single Co adatom on Al(111) with Ir in a quarter of its top layer / r2SCAN+rVV10 (remark: not checked against measurements; the search for paths was incomplete; a lower site may have been missed; the adatom is metastable, as it's lower once it enters or rearranges the surface; a saddle lies slightly off the traced path; the added element's arrangement is assumed) / E_exch, barrier for swapping with a top-layer atom: 0.047 eV
single Ru adatom on a (1×1) Ag bilayer on Ru(0001) / RPBE (remark: not checked against measurements; the adatom is metastable, as it's lower once it enters or rearranges the surface; the added element's arrangement is assumed) / E_exch, barrier for swapping with a top-layer atom: 0.000 eV
adsorbed Ta monomer on Au(111) stretched biaxially by 3% / r2SCAN+rVV10 (remark: not checked against measurements; a lower site may have been missed; the adatom is metastable, as it's lower once it enters or rearranges the surface) / E_exch, barrier for swapping with a top-layer atom: 0.015 eV